Compound	Space group	Case	Method	Remark	Result
4H-SiC	-	oxygen–carbon complex (O_C–C_Si), 4H polytype, charge +1, spin 1/2, on the hexagonal site of C and the quasi-cubic site of Si, about Cs symmetry, nucleus: C with 3 C at 1.56 to 1.57 Å, part of the defect and with the most spin	DD-PBE0 on HSE06 geometries	-	¹³C Fermi contact term a 91.8 MHz; axial component b of the carbon-13 hyperfine tensor (A∥ = a + 2b) 58.8 MHz; integrated spin magnetization in the atom's Voronoi volume 0.552 electrons
cubic In2O3	-	oxygen–oxygen complex (O_i–O_i), charge -2, C1 symmetry, local vibrational mode: the 3rd highest of 5	HSE06 at r2SCAN's lattice	its lab check passed, but had no case like this	ω_harm (80-site cell, 1 k-point) 713 1/cm
amorphous phase of ZnSnO3	-	one Ne atom	PBE0-D3(BJ) on r2SCAN+rVV10 geometries	not checked against measurements; a learned potential made the glass; in some cells the energy may include a settling of the glass, or the gas only turns or shifts at the saddle	median permeation barrier over 3 cells (highest point on the lowest-barrier path through the glass, relative to the free gas) 2.42 eV
Ti2AlC	P63/mmc, hexagonal	MAX-phase structure under uniaxial tensile stress along [0001], lateral and shear stresses relaxed to zero	DFT (r2SCAN)	-	volume change at 1% tensile strain 0.7 %; volume change at 2.5% tensile strain 1.8 %; volume change at 5% tensile strain 3.7 %; volume change at 7.5% tensile strain 5.5 %; volume change at 10% tensile strain 7.3 %; volume change at 12.5% tensile strain 8.9 %
amorphous ternary oxide containing indium and zinc in a mole ratio of 1 to 5	-	O atom (neighbours Zn at 1.91 Å (which has 4 O), Zn at 1.96 Å (3 O), Zn at 2.03 Å (4 O), In at 2.16 Å (5 O); 2.51 Å from the defect) at an O vacancy (charge 0; the missing O was bonded to 1 In and 3 Zn; nearest metals Zn at 1.7 Å, Zn at 1.7 Å, Zn at 1.7 Å, In at 2.5 Å and In at 3.4 Å)	HSE06 ΔSCF on r2SCAN geometries	not checked against measurements; a learned potential made the glass	XPS chemical shift ΔE_b of the O 1s level relative to its mean in the defect-free film -0.07 eV
Ga2O3 (amorphous)	-	Ga atom (bonded to 5 O; 2.67 Å from the defect) at interstitial H (charge -1; as a hydroxyl; nearest metals Ga at 2.4 Å, Ga at 2.6 Å, Ga at 2.6 Å, Ga at 2.7 Å and Ga at 2.8 Å)	HSE06 on r2SCAN geometries	such values missed their lab check; a learned potential made the glass; metals trap two of the electrons; includes a lasting rearrangement of the glass	⁷¹Ga quadrupolar coupling constant C_Q -25.5 MHz
freestanding (001)-oriented antipolar Pbca HfO2 thin film with a thickness of 6 cation layers	-	indexed on a 10.0 × 5.2 × 5.0 Å cell, bare, doped with 2 N for O and 1 O vacancy per 52 Å² cell, dopants in the second cation layer	r2SCAN on r2SCAN+rVV10 geometries	the same calculation in r2SCAN+rVV10 missed its lab check; includes a move of the O vacancy to the surface; includes a rearrangement of a face with the dopants in the middle	segregation energy relative to dopants at the film center (negative when segregation is favored) -0.580 eV per N
InGaZnO4	P2/m, monoclinic	vacancy–tungsten complex (V_Ga–W_In), Ga and Zn ordered in rows, charge -1, spin 1/2, on the In site with 6 O at a mean 2.19 Å, about C1 symmetry, nucleus: In with 6 O at 2.12 to 2.26 Å, 3.34 Å from the atom with the most spin	hybrid DFT (HSE06)	sensitive to the k-mesh; the isotropic part lacks core polarization	Fermi contact hyperfine parameter a of ¹¹⁵In 318 MHz; axial component of the ¹¹⁵In hyperfine tensor, (A∥ − a_iso)/2 4.69 MHz
GaN	-	rhodium incorporated on the gallium sublattice, charge 0, spin 1, about C3v symmetry, nucleus: Ga with 4 N at 1.94 to 1.96 Å, 3.15 Å from the atom with the most spin, mean of 3 alike	PBEsol on HSE06 geometries	the isotropic part lacks core polarization	gallium-69 contact hyperfine constant -11.9 MHz; axial hyperfine coupling constant b of ⁶⁹Ga (with A∥ = a + 2b) 0.58 MHz
Si	-	zinc–selenium complex (Zn_Si–Se_Si), charge +1, spin 1/2, about Cs symmetry, nucleus: Se with 3 Si at 2.44 to 2.45 Å and 1 Zn at 2.62 Å, part of the defect, 3.99 Å from the atom with the most spin	PBEsol on HSE06 geometries	probably depends on the cell's size; the isotropic part lacks core polarization; in a test radical the isotropic part was over 25% off the all-electron value	selenium-77 isotropic hfcc -6.27 MHz; ⁷⁷Se dipolar hyperfine constant T (A∥ = A_iso + 2T) 3.28 MHz
added oxygen atom in amorphous W2N	-	average over simulation cells, without tunneling correction	RPBE + harmonic transition-state theory on rescaled r2SCAN geometries and vibrations	not checked against measurements; a site's energy may be too low, if the glass itself settled; a cell of the glass isn't fully settled; the settled glass's own saddles weren't calculated, which makes the barrier unsure; a most stable site has a host atom moved to another place, and a lower one may have been missed; the glass itself settled at a site, which makes this unsure; one hop may have a higher saddle; for H in metallic glasses such barriers are mostly above the measured ones; a learned potential made the glass; may be off by several orders of magnitude	base-10 logarithm of the diffusivity in m²/s at 25 °C -53.9; base-10 logarithm of the diffusivity in m²/s at 100 °C -44.5; base-10 logarithm of the diffusivity in m²/s at 400 °C -27.6
NH2-functionalized α-cristobalite SiO2(101) (4.9 groups/nm²)	-	N atom (in C6H18N3Zr; bonded to 2 C and Zr; one of 3 alike) of the adsorbed product of the step N-H* + Zr(NMe2)4 → N-Zr(NMe2)3* + HNMe2, areal coverage of 0.61 per square nanometer	r2SCAN ΔSCF on r2SCAN+rVV10 geometries	not checked against measurements; one of several forms of this termination; the surface is metastable, as it has a lower form; the product may have lower forms	N 1s XPS chemical shift referenced to nitrogen bonded to 2 C and Zr in gaseous tetrakis(dimethylamido)zirconium(IV) -0.99 eV; initial-state contribution to the N 1s core-level shift relative to N bonded to 2 C and Zr in gas-phase Zr(NMe2)4 -0.41 eV; relaxation contribution to the N 1s BE shift relative to N bonded to 2 C and Zr in the free Zr(NMe2)4 molecule -0.58 eV
Me3SiNMe2 on the clean InAs(110) surface	-	molecularly adsorbed at 0.64 per nm²	r2SCAN+rVV10	-	substrate deformation energy E_def,sub 0.22 eV; adsorbate distortion energy 0.19 eV; interaction energy between the deformed adsorbate and the deformed surface -1.53 eV; change in nonlocal dispersion energy on adsorption -0.46 eV
amorphous ternary oxide containing indium and zinc in a mole ratio of 1 to 1	-	Zn atom (bonded to 4 O; 2.82 Å from the defect) at interstitial H (charge -1; as a hydroxyl; nearest metals Zn at 2.4 Å, Zn at 2.5 Å, Zn at 2.8 Å, Zn at 2.8 Å and Zn at 2.8 Å)	LAK on r2SCAN geometries	such values missed their lab check; a learned potential made the glass; it may ionize in a larger cell; metals trap two of the electrons, and in HSE06 such forms are almost never as stable as charge +1	zinc-67 quadrupolar coupling C_Q 26.5 MHz
SrF2	Fm-3m	(111) surface, fluorite-type structure, 16.7 Å slab, relaxed in the 1×1 cell, cut between atomic planes 1.67 Å apart, with F outermost on both sides	DFT (r2SCAN)	on a k-mesh that may miss the band edges	calculated band gap E_g of the slab (surface states included) 7.26 eV
YAG (Y3Al5O12)	-	iron incorporated on the aluminum sublattice, 24d site, coordinated by 4 O at 1.77 Å on average, elemental reservoirs	r2SCAN with HSE06 band edges	not checked against measurements	defect formation enthalpy with the Fermi energy at midgap 4.32 eV; stable charge state q at midgap E_F 0.00 e
S_O near the interface of monolayer MoS2 capped with amorphous HfO2	-	interface 2, depth 0.9 Å into a-HfO2, 3 hafnium neighbors	HSE06+D3(BJ)	one site in one model; a nearby site is lower; a lower state of another sort isn't counted; includes a wider rearrangement of the stack; not converged with the cell's size; this method missed its lab check	U_eff (q = +3) -1.34 eV; U_eff (q = +2) 1.98 eV
initially bare Ir(100), after adsorbing 3.4 S per nm²	-	1.18 nm² cell	r2SCAN+rVV10	from a provisional projection	average back-bond ICOHP to Ir before surface modification (bonds that stay intact, surface Ir that receives 1 added S) -1.62 eV; ICOHP_avg,after of retained Ir–Ir back bonds for surface Ir coordinated by 1 added S -1.50 eV
reaction Rh(acac)(cod)* → Rh(cod)* + acac* on Rh(111) precovered with 11.4 Al per nm²	-	1.57 nm² cell, acac: acetylacetonate, cod: 1,5-cyclooctadiene	harmonic transition-state theory on optB88-vdW//rev-vdW-DF2	the same calculation in rev-vdW-DF2 missed its lab check on clean surfaces' barriers; the layer has a lower arrangement that the search missed; the search may have missed a lower arrangement of the layer; may be too fast, as any rise to the separated fragments isn't counted	log10 of the probability of reaction per surface impingement from the gas at 300 °C 0.0
CdTe (F-43m) with Na on 6.25% of the Cd sites (9.0×10²⁰ cm⁻³)	-	periodic array of neutral dopants, at the undoped r2SCAN+rVV10 lattice, no spin-orbit coupling	TASK on r2SCAN geometries	not checked against measurements	hole Fermi energy (E_v − E_F) with the acceptors replaced by host atoms and their holes compensated by jellium 0.198 eV
yttrium-doped HfO2 in the polar Pca2_1 phase, Y on 12.5% of cation sites with compensating V_O on 3.12% of O sites	-	(001)-oriented film at -2% biaxial strain, single Hf28Y4O62 special quasirandom structure, lowest unconstrained polarization-switching path found for 32 formula units	r2SCAN+rVV10	-	V_TS per cation 32.88 Å3; calculated bandgap (at the transition state) 4.53 eV
O-vacancy defect near the interface between HfO2 and GaAs(110)	-	0.8 Å into the amorphous HfO2 from interface 1, the upper (110) face of GaAs against HfO2, at a site bonded to 1 Ga + 2 Hf, Fermi level at the VBM of GaAs, against O2 molecules	HISS	one site in one model; not checked against measurements	defect formation energy in charge state +1 5.50 eV; defect formation energy in charge state 0 5.38 eV
gas-phase reaction AlMeCl2(C2H4) → AlMeCl2 + C2H4	-	-	a collision-limit estimate on PBE0-D3(BJ)	not checked against measurements	log10 of the upper limit to the high-pressure-limit rate constant (s⁻¹) at 200 °C 12.3
amorphous In-Ga-Zn oxide (In:Ga:Zn = 1:4:1)	-	Ga atom (with a share of the trapped electrons; neighbours O at 1.86, 1.90 and 1.98 Å; nearest metal Ga at 2.37 Å; 1.72 Å from the defect) at an O vacancy holding one H (charge -1; as H on metal; the missing O was bonded to 3 Ga; nearest metals Ga at 1.7 Å, Ga at 1.7 Å, Ga at 1.7 Å, Ga at 3.5 Å and Ga at 3.7 Å)	r2SCAN ΔSCF	not checked against measurements; a learned potential made the glass; metals trap two of the electrons, and in HSE06 such forms are almost never as stable as charge +1; without the cell's charged background, about 0.2 eV higher per unit of positive charge	XPS chemical shift ΔE_b of the Ga 2p level relative to its mean in the defect-free film -0.82 eV
fluorine interstitial defect in amorphous In-Ga-Zn oxide of metal composition In:Ga:Zn = 2:1:3	-	site-averaged	r2SCAN + transition-state theory	a learned potential made the glass; not checked against measurements; a lower hop is often missed; one hop doesn't show how mobile it is	log10 of the F jump frequency per second via the lowest-barrier path, q = -1, at 100 °C 0.5; log10 of the F jump frequency per second via the lowest-barrier path, q = -1, at 250 °C 4.1; log10 of the F jump frequency per second via the lowest-barrier path, q = -1, at 400 °C 6.1
zinc-blende ZnS	F-43m	Al on Zn's site next to a vacancy of Zn, charge -1, atom: Al with 4 S at 2.21 to 2.30 Å, part of the defect	r2SCAN ΔSCF	such values missed their lab check, which had only other elements	Al 2p core-level shift with respect to Al_Zn in the +1 charge state -0.92 eV; Al 2p BE shift due to initial-state effects, relative to the Al-on-Zn defect at q = +1 -0.94 eV; final-state contribution to the Al 2p core-level shift relative to Al on the Zn site in charge state +1 0.02 eV
amorphous Si3N4 with 4.3 NH2 and 4.3 NH per nm²	-	band of the C-H stretch of CH3 bonded to N (the highest in wavenumber of 3 such; 2 modes per cell) at the reacting site after the step N-H* + Hf(NMe2)4 → N-Hf(NMe2)3* + HNMe2, 1.2 nm² cell	DFT (PBEsol)	not checked against measurements; one small patch, and a learned potential made the glass; the product may have lower forms; rough, from few k-points	sum of the two in-plane components of the infrared intensity per cell 71 km/mol
amorphous ternary oxide containing indium and zinc in a mole ratio of 5 to 1	-	In atom (bonded to 6 O; 3.64 Å from the defect) at an O vacancy holding one H (charge -1; as H on metal; the missing O was bonded to 3 In; nearest metals In at 1.7 Å, In at 1.9 Å, In at 2.3 Å, Zn at 3.0 Å and In at 3.8 Å)	HSE06 on r2SCAN geometries	such values missed their lab check, which had only other elements; a learned potential made the glass; it may ionize in a larger cell; metals trap two of the electrons, and in HSE06 such forms are almost never as stable as charge +1	quadrupole coupling constant C_Q of ¹¹⁵In 131 MHz
interstitial O in amorphous In-Zn oxide (In:Zn = 1:3)	-	Fermi level at the conduction band minimum, against ½O2	hybrid DFT (HSE06)	a learned potential made the glass; not checked against measurements, and a related check on crystals missed	site-to-site variation (standard deviation) of ΔH_f for the defect with charge -2 0.22 eV
Al diffusion along the Σ7 (21-30)[0001] symmetric tilt grain boundary in hcp Ru	-	-	DFT (PBEsol)	the same calculation in r2SCAN missed its lab check	E_m of the Al–vacancy complex on Ru sites, ∥ [4-510] 2.72 eV; migration activation energy E_m of interstitial(cy) Al parallel to [0001] 1.10 eV
amorphous phase of GeSe2	-	reaction Se-Se + CH3OH → Se-OCH3 + H-Se of one molecule with one Se-Se bond, at one 2.36 Å bond picked for a low transition state, with the attacked Se bonded to 1 Ge and 1 Se, and the leaving Se to 1 Se and 1 Ge at an angle of 101° to the bond	PBE0-D3(BJ) on r2SCAN+rVV10 geometries	the same calculation in r2SCAN+rVV10 missed its lab check on reaction energies; a learned potential made the glass	reaction energy ΔE referenced to the isolated molecule and the bare glass, negative if favorable 1.13 eV
In-Ga-Zn oxide (amorphous, 2:1:2 metal atomic ratio)	-	O atom (bonded to 1 In, 1 Ga and 1 Zn; 2.80 Å from the defect) at an O vacancy (charge +2; the missing O was bonded to 1 In, 1 Ga and 1 Zn; nearest metals Zn at 2.7 Å, Zn at 2.7 Å, Ga at 2.8 Å, In at 3.1 Å and Ga at 3.6 Å)	LAK on r2SCAN geometries	such values missed their lab check; a learned potential made the glass; includes a lasting rearrangement of the glass	electric quadrupole coupling constant C_Q of the O-17 nucleus 4.94 MHz